DFT (r2SCAN) predicts that Ag2ScBO4 (I-4) (+1.2% shear strain between [100] and [001]) has a mean distance to the nearest neighbour of 1.767 Å, a shortest distance from B to its first shell of neighbours of 1.483 Å and a longest distance from B to its first shell of neighbours of 1.483 Å.
DFT (r2SCAN) gives Sr₆STeSe₄ (C2/m) (on the lattice of Ba6STeSe4) a mean distance to the nearest neighbour of 3.258 Å and a mean distance from the Sr site to its 6 nearest neighbours of 3.342 Å.
DFT (r2SCAN) predicts that barium hexafluorostannate (R3̄m) (on the lattice of BaIrF6) has a mean distance to the nearest neighbour of 2.068 Å and a mean distance from the Sn site to its 6 nearest neighbours of 1.967 Å.
DFT (r2SCAN) predicts that SrCuSn3 (I4mm) (on the lattice of SrCuGe3) has a mean distance to the nearest neighbour of 2.564 Å and a mean distance from the Sn site to its first shell of neighbours of 2.649 Å.
hybrid DFT (HSE06) gives BaSrLaRuO₆ (R3) (+3% uniaxial strain along [11-20], other dimensions held) (remark: not the ground state) a mean distance to the nearest neighbour of 2.136 Å, a shortest distance from Ru to its first shell of neighbours of 1.951 Å and a longest distance from Ru to its first shell of neighbours of 1.973 Å.
DFT (r2SCAN) predicts that 15R-ZnS (R3m) (+1.6% biaxial strain in the (0001) plane, other dimensions held) has a mean distance to the nearest neighbour of 2.354 Å, a shortest distance from S to its first shell of neighbours of 2.350 Å and a longest distance from S to its first shell of neighbours of 2.362 Å.
DFT (r2SCAN) gives α′-gallium sesquisulfide (Cc) (+2.4% biaxial strain in the (001) plane) (remark: doubtful: two programs disagree under PBEsol) a mean distance to the nearest neighbour of 2.251 Å and a shortest distance from Ga to its first shell of neighbours of 2.210 Å.
hybrid DFT (HSE06) predicts that aluminium phosphate (F4̄3m) (on the lattice of AlVO4) has a mean distance to the nearest neighbour of 1.618 Å and a mean distance from the P site to its 4 nearest neighbours of 1.569 Å.
DFT (r2SCAN) gives IGZO (R3m) (+2% uniaxial strain along [0001], other dimensions held) a mean distance to the nearest neighbour of 1.998 Å, a shortest distance from Ga to its first shell of neighbours of 1.911 Å and a longest distance from Ga to its first shell of neighbours of 1.995 Å.
DFT (r2SCAN) gives HfOsIrAl (F4̄3m) (on the lattice of TiOsIrAl) a mean distance to the nearest neighbour of 2.633 Å and a mean distance from the Hf site to its 8 nearest neighbours of 2.633 Å.
DFT (r2SCAN) predicts that InGaAl₄P₂As₄ (Cm) (+3% biaxial strain in the (100) plane, other dimensions held) has a mean distance to the nearest neighbour of 2.452 Å, a shortest distance from In to its first shell of neighbours of 2.575 Å and a longest distance from In to its first shell of neighbours of 2.667 Å.
hybrid DFT (HSE06) gives RbCuSe (P6₃/mmc) (on the lattice of KCuSe) a mean distance to the nearest neighbour of 2.762 Å and a mean distance from the Rb site to its 12 nearest neighbours of 3.434 Å.